Computed values

crystal	symmetry	theory	largest spin moment on one atom [μB]
MgFe11O16	Pmm2	PBE+U	4.300